K2SrGe4 (R3m) by hybrid DFT (HSE06) => net magnetization 0.0 μB/atom
B-type Pr2O3, temperature: 1600 by PET-OMat corrected by r2SCAN, by classical dynamics => mean CLTE, 300 K to 1600 K (MD, DFT-corrected potential) 12.0 ×10⁻⁶ K⁻¹
Sc2AgAl3 (P63/mmc) by DFT (r2SCAN) => largest atomic magnetic moment 0.11 μB, saturation magnetisation μ_0M_s 0.04 T, magnitude of the spin polarization at the Fermi level 15 %, energy gain of the FM state over the most stable alternative spin configuration 0.6 meV per magnetic atom
CaRhSi (P4/nmm), no spin by DFT (r2SCAN) => enthalpy of formation -0.9 eV per atom
Ba3Rh5In (P-3m1) by DFT (r2SCAN) => net magnetization 0.0 μB/atom
VPtB (Cmcm) by DFT (r2SCAN) => V/N 11 Å^3/atom
Cs3NaBe2F8 (P-3m1) by DFT (r2SCAN) => calculated minimum direct energy gap 7.88 eV
CsNaPdBi2 (Cmcm) by r2SCAN+rVV10 => net magnetization 0.0 μB/atom